Calculated properties

ωB97M-V/C-PCM//B3LYP-D4 with no outer waters predicts that the aqueous ligand exchange [Zn(H2O)6]²⁺ + Cl⁻ → [ZnCl(H2O)5]⁺ + H2O (remark: the same calculation in ωB97M-V/SMD missed its lab check) has a log10 of the stability constant at 25 °C of 7.1.

transition-state theory on HSE06-D3(BJ)//r2SCAN+rVV10 gives the reaction Ru(tmm)(CO)3 → Ru(tmm)(CO)2* + CO (Ru(tmm)(CO)3 = tricarbonyl(trimethylenemethane)ruthenium) at a full inhibitor layer of butylphosphonic acid (bound by BuPO3H2 + OH* → PC4H10O3* + H2O; 5.4 per nm²) on amorphous Al2O3 with 7.2 OH per nm² (1.11 nm² cell, gas at 10 Pa) (remark: not checked against measurements; a structure isn't fully relaxed; a surface atom is drawn up, over an unknown barrier; from a constrained structure, not a true saddle; one patch of a glass that a learned potential made; the final products' energy is unknown; the reference layer relaxed to a lower form; the slab has a lower form; with estimated vibrations) a log₁₀ of the net reaction rate per surface site (s⁻¹) at 150 °C, side reactions ignored of -183.6, a log₁₀ of the net reaction rate per surface site (s⁻¹) at 250 °C, side reactions ignored of -148.6 and a log₁₀ of the net reaction rate per surface site (s⁻¹) at 350 °C, side reactions ignored of -124.8.

DFT-r2SCAN gives an In atom (with a share of the trapped electrons; neighbours O at 2.13, 2.14, 2.14 and 2.32 Å; nearest metal Ga at 2.61 Å; 4.18 Å from the defect) at interstitial H (charge -1; as a hydroxyl; nearest metals Zn at 2.3 Å, Ga at 2.3 Å, Zn at 2.6 Å, Zn at 2.7 Å and In at 2.7 Å) in amorphous indium gallium zinc oxide with an atomic ratio of In:Ga:Zn = 4:2:3 (remark: a learned potential made the glass; metals trap two of the electrons, and in HSE06 such forms are almost never as stable as charge +1) a ns(defect) − ns(no defect) within the same atom's sphere of 0.11.

DFT-r2SCAN predicts that interstitial H in amorphous InGaZnO4 of low density (5.24 g/cm³) (charge -1, with H bonded to Zn at 1.60 Å, Zn at 1.73 Å, and 2.53 Å from the nearest O) (remark: a learned potential made the glass; this method's wavenumbers just missed their lab check) has a highest-frequency H vibrational mode (harmonic) of 1822 1/cm and a QTAIM charge of H of -0.43 e.

rev-vdW-DF2//r2SCAN+rVV10 predicts that the reaction O-[C3H9Si]* + RuCpEt(CO)2 → O-Ru(C5H5)(CO)2* + [C3H9Si]Et (RuCpEt(CO)2 = dicarbonyl(cyclopentadienyl)(ethyl)ruthenium) at a full inhibitor layer of (dimethylamino)trimethylsilane (bound by SiMe3(NMe2) + H* → SiC3H9* + C2H7N; 2.8 per nm²), less one molecule per cell, on amorphous SiO2 with 4.1 OH per nm² (1.45 nm² cell) (remark: not checked against measurements; from a constrained structure, not a true saddle; one patch of a glass that a learned potential made; the slab has a lower form) has a transition-state level, with the zero of energy at the separated reactants of 4.54 eV and an ETS − EIS, with the adsorbed state as initial state (IS) of 5.21 eV.

HSE06-D3(BJ)//r2SCAN+rVV10 gives tetrakis(dimethylamido)hafnium adsorbed on a full inhibitor layer of 1,2,4-triazole (bound by triazole + NH2* → C2H2N3* + NH3; 3.4 per nm²) on a-Si3N4 slab terminated by NH2 (4.3 nm⁻²) and NH (4.3 nm⁻²) (1.16 nm² periodic slab model) (remark: not checked against measurements; one patch of a glass that a learned potential made; the slab has a lower form) a molecular adsorption energy (negative if bound) of -1.12 eV.

r2SCAN + SOC predicts that ZrRhSn (P-62m) (r2SCAN structure) has a (ρ₀λ)_a, constant mean free path of 242 ×10⁻¹⁶ Ω m², a ρ₀λ product along c (constant mean free path approximation) of 12.9 ×10⁻¹⁶ Ω m² and a ρλ product (constant mean free path, from the direction-averaged conductivity) of 35.0 ×10⁻¹⁶ Ω m².

HSE06-D3(BJ)//r2SCAN+rVV10 with a ωB97M-V cluster correction predicts that the reaction SiH2Cl2(g) → SiHCl2* + H* (dissociative adsorption) at the two atoms of the upper terrace's last dimer (bare Si and bare Si) on otherwise H-covered Si(001)-2×1 with rebonded SB steps (4.73 nm² cell) (remark: not checked against measurements) has an adsorption energy prior to reaction, negative for binding of -0.41 eV and a reaction energy ΔE, separated reactants → product of -2.50 eV.

r2SCAN+rVV10 gives the reaction H* + H* → H2(g) (recombinative desorption) at neighbouring atoms of two dimers in one row (Si-H and Si-H) on hydrogen-passivated silicon (001) 2×1 surface with one buried C atom just under the reaction site (2.36 nm² simulation cell) (remark: this method missed its lab check on barriers) an activation barrier of 2.71 eV and an Eb,rev referenced to the adsorbed products of 0.39 eV.

transition-state theory on HSE06-D3(BJ)//r2SCAN+rVV10 predicts that the reaction O-[C4H12NSi]* + Ru(EtCp)2 → O-Ru(EtCp)* + [C4H12NSi]EtCp* (Ru(EtCp)2 = bis(ethylcyclopentadienyl)ruthenium) at a full inhibitor layer of bis(dimethylamino)dimethylsilane (bound by SiMe2(NMe2)2 + H* → SiC4H12N* + C2H7N; 2.0 per nm²) on amorphous TiO2 film surface with an areal OH density of 4.1/nm² (lateral cell area 1.46 nm², under 10 Pa of gas) (remark: not checked against measurements; one patch of a glass that a learned potential made; with estimated vibrations) has a log10 of the first-order rate constant for reaction of the adsorbed species, in s⁻¹, at 250 °C of -22.2.

DFT-PBEsol predicts that polar orthorhombic (Pca21) HfO2 with Ca on 3.12% of the cation sites and compensating vacancies on 1.56% of the O sites ((001) film at -3% biaxial strain, one quasi-random Hf31CaO63 cell) (remark: not checked against measurements) has a lattice parameter a of 5.075 Å, a cell length b of 4.870 Å and a unit-cell dimension along the c axis of 5.170 Å.

RPBE//rev-vdW-DF2 gives the decomposition of adsorbed BO to adsorbed atomic B and O on silicon-terminated PtSi(011) (b < a < c axis convention) (remark: not checked against measurements; the surface itself rearranges) a surface reaction energy ΔE, each adsorbate in its own cell of 1.58 eV.

HSE06 on r2SCAN geometries gives a Zn atom (bonded to 4 O; to 5 O without the defect; 3.15 Å from the defect) at interstitial H (charge -1; as H on metal; nearest metals Ga at 1.6 Å, Ga at 2.4 Å, Ga at 2.9 Å, Ga at 3.0 Å and Zn at 3.1 Å) in amorphous Ga-Zn oxide (Ga:Zn = 5:1) (remark: such values missed their lab check; a learned potential made the glass; usually not the lowest form at this charge) a ⁶⁷Zn quadrupole coupling constant (C_Q) of 18.1 MHz.

PBE0-D3(BJ)//ωB97X-D3(BJ) gives the gas-phase dissociation MoCl4(NEt2) → MoCl3(NEt2) + Cl (remark: not checked against measurements) a bond strength (BDE, 0 K) of 2.37 eV.

DFT-r2SCAN predicts that brittle cleavage along a (111) sheet of Ru solutes occupying Cu lattice sites in Cu (copper) (Fm-3m, cubic) (4.52 Ru atoms/nm² (1 per 4 primitive surface cells), charge-neutral supercell, cleaved between atomic layers 2.06 Å apart, Ru on the relaxed cleavage surface) has a work function Φ (of the face with Ru) of 4.95 eV.

DFT-PBEsol gives perovskite BaTiO3 ((001) film at +2% biaxial strain, space group Amm2) (remark: not checked against measurements) a computed energy band gap of 2.31 eV.

DFT-r2SCAN gives dissolved Ti in Ir (Fm-3m) (remark: this method missed its lab check on differences between solutes; this route is in doubt) a Q_vac (equilibrium, from the most stable site) of 4.42 eV.

DFT-r2SCAN predicts that O vacancy (V_O) in an MIM stack of amorphous Ta2O5 with TiN(001) electrodes, 5.2 more O atoms/nm² (2.0 Å from the terminating plane of the electrode at interface 1, local bonding 1 Ta + 1 Ti, density per area 8.6×10¹³ cm⁻²) (remark: one site in one model; not checked against measurements) has an E^f at EF of the metal electrode, vs. O2 molecules of 4.06 eV, an electrode scavenging energy for this O, substituting an interior N that is pushed to or towards the interface, negative if favorable of 4.22 eV, a gettering energy of this site's O at pre-existing N vacancies in the electrode (negative = favorable) of -0.66 eV and an O transfer energy from this site to the nearer interface (negative = favourable) of 2.56 eV.

ωB97M(2)//PBE0-D3(BJ) predicts that the gas-phase reaction cyclo[CH2CHCHCH2CHCHCHCH] → cyclo[CHCHCHCHCHCHCHCH] + H2 (remark: not checked against measurements) has a reaction enthalpy at 298 K of 98.5 kJ/mol.

r2SCAN+rVV10 on rescaled rev-vdW-DF2 geometries predicts that substitutional Sb at the Ni site 4.2 Å below the Al/Ni-terminated NiAl(110) surface (remark: the same calculation in rev-vdW-DF2 missed its lab check on pure metals) has a reaction energy for substituting Sb for Ni, consuming SbH3(g) and releasing 3/2 H2(g) and ferromagnetic Ni(s) of 3.03 eV.

scalar-relativistic LDA gives an isolated pair of neutral Y and Xe atoms (lowest electronic state found, relative to the separate atoms) (remark: not checked against measurements) a pair interaction energy at an interatomic distance of 1.4 Å of 65.34 eV, a pair interaction energy at an interatomic distance of 1.5 Å of 46.63 eV, a pair interaction energy at an interatomic distance of 1.6 Å of 32.85 eV, a pair interaction energy at an interatomic distance of 1.8 Å of 16.33 eV, a pair interaction energy at an interatomic distance of 2 Å of 8.032 eV and a pair interaction energy at an interatomic distance of 2.2 Å of 3.769 eV.

r2SCAN on r2SCAN+rVV10 geometries predicts that a surface Zr atom (bonded to 3 O and 4 F; 2.3 Å below the surface's top heavy atom; one of 3 alike) of fluorinated m-ZrO2(-111) at a coverage of 18.0 F atoms nm⁻² (remark: the surface is metastable, as it has a lower form) has a Zr Bader charge (ground state) of 2.72 e and a final-state Bader charge of Zr, including the core-hole charge of 2.81 e.

DFT-r2SCAN predicts that RuAl (ruthenium aluminide) (Pm-3m, cubic) ([221] tensile deformation with full transverse and shear relaxation) (remark: run without spin, though a magnetic state lies lower at the highest stress; past the first instability in r2SCAN) has a dilatation at 15% applied strain in tension of 7.3 %, a dilatation at 17.5% applied strain in tension of 8.3 %, a dilatation at 20% applied strain in tension of 9.3 % and a dilatation at 22.5% applied strain in tension of 10.2 %.

DFT-PBEsol predicts that zinc blende GaN doped with 16.7% La on the cation sites (fully relaxed, single Ga40La8N48 SQS) (remark: not checked against measurements) has an energy difference from the wurtzite phase, E − E_wurtzite of 37.4 meV per formula unit.

rev-vdW-DF2//r2SCAN+rVV10 predicts that the vacancy left by removing a top In atom (originally bonded to 6 F) and 3 F on InF3(01-12) (1.17 nm² cell) (remark: not checked against measurements) has a change in energy once the other metal atoms can change sites of -0.44 eV.

r2SCAN+rVV10 predicts that Sc-doped wurtzite AlN with Sc on 16.7% of cation sites ((0001) layer, +2% biaxial strain, one quasi-random Al40Sc8N48 structure, lowest polarization-inversion path found with no constraint on the path, 48 formula units) (remark: not checked against measurements) has a polarisation switching barrier of 67.6 meV per formula unit.

ωB97M-V//r2SCAN+rVV10 predicts that the reaction O-H* + Hf(OtBu)4 → O-Hf(OtBu)3* + tBuOH (Hf(OtBu)4 = tetrakis(tert-butoxo)hafnium) at a full inhibitor layer of butanethiol (bound by BuSH + OH* → C4H9S* + H2O; 3.3 per nm²), less one molecule per cell, on amorphous HfO2 film surface with an areal OH density of 6.7/nm² (1.19 nm² periodic slab model) (remark: not checked against measurements; an unconfirmed saddle; one patch of a glass that a learned potential made) has a transition-state level, with the zero of energy at the separated reactants of -0.99 eV and a ΔE‡ shift of the TS level by the inhibitor (inhibited − uninhibited, best site on each) of 1.13 eV.

harmonic transition-state theory on rev-vdW-DF2 gives Al(CH2CHCH2)I2(a) → Al(CH2CHCH2)I(a) + I(a) on RhAl(110)-Al/Rh (remark: this method missed its lab check on barriers) a log10 of the forward rate constant in s⁻¹ at 200 °C of 12.4, a log10 of the forward rate constant in s⁻¹ at 300 °C of 12.4, a log10 of the forward rate constant in s⁻¹ at 400 °C of 12.4, a log₁₀(k_−1/s⁻¹), reverse step, per site with θ = 1 for each reacting adsorbate, T = 300 °C of 11.8 and a base-10 logarithm of the reactive sticking coefficient at 300 °C of 0.0.

r2SCAN + Boltzmann transport with electron-phonon scattering predicts that antiperovskite Sc3SnC (remark: this method missed its lab check) has a phonon contribution to the electrical resistivity at 295 K of 25.3 μΩ-cm and a carrier mean free path of the electrons at 295 K, as the ρλ product over the electron-phonon resistivity of 7.82 nm.

TASK gives interstitial H near SiO2 on Si-strained Si0.5Ge0.5(001) (8.4 Å from interface 1 toward the Si0.5Ge0.5 bulk, bonded to 1 Ge and 1 Si when q = +1, to 1 Si when q = -1) (remark: one site in one model; the same calculation in HSE06 missed its lab check) an Et − Ev (+1/-1), Si0.5Ge0.5 of 0.12 eV.

ωB97M-V//ωB97X-D3(BJ) gives the gas-phase dissociation Sb(OH)⁺ → Sb + OH⁺ (remark: not checked against measurements) a dissociation energy at 0 K of 8.10 eV.

LDA + Kubo-Greenwood on PBEsol geometries gives antisite disorder in HfAl (Cmcm) (long-range order parameter 0.75, where 1 is ordered and 0 random, atoms at rest, averaged over directions) (remark: not checked against measurements; a cell changed shape, which a film might not allow) a residual resistivity ρ0 of 154 μΩ-cm.